Calculated properties

At the PW91 level, a nanosheet of Sn3GeTe2S2Se4 (remark: doubtful: it includes the strain energy of another functional's geometry) shows an energy of mixing from Sn3GeS4Se4 and Sn3GeTe4Se4 as such sheets of 2.926 meV/atom.